HSE06 hybrid DFT run on In4Al2NP5 (space group Pm), Ge substituting for P (site 4 of 5), 1 in 10 finished: calculated ε(lowest unoccupied) − ε(highest occupied) = 0.000 eV
DFT (PBEsol) run on Mg2Al3InTe8 (space group Pm) finished: average volume per atom = 32.5 Å3/atom